| formula | symmetry | system | functional | result |
|---|---|---|---|---|
| δ-WN | P-6m2 | - | PBE | electronic DOS in a window of about ±0.2 eV centered on the Fermi energy 0.525 states/eV per atom; ⟨vF⟩ 6.958 10⁵ m/s |
| B2 NiAl (110) | Pm-3m | 6.1 Å thick film | PBEsol | electronic DOS in a window of about ±0.2 eV centered on the Fermi energy 0.532 states/eV per atom |
| CaMn2P2 (11-20) | P-3m1 | 3.7 Å thick film | PBE | electronic DOS in a window of about ±0.2 eV centered on the Fermi energy 0.567 states/eV per atom; spin polarization near the Fermi level -30.06 %; largest local magnetic moment (spin contribution) 3.051 μ_B |
| FeNiB2 | - | (010) thin film, ~9 Å thick, indexed on the ordered crystal's axes, outermost Fe replaced by Mn | LDA | electronic DOS in a window of about ±0.2 eV centered on the Fermi energy 0.450 states/eV per atom; spin polarization near the Fermi level -19.95 %; largest local magnetic moment (spin contribution) 1.940 μ_B |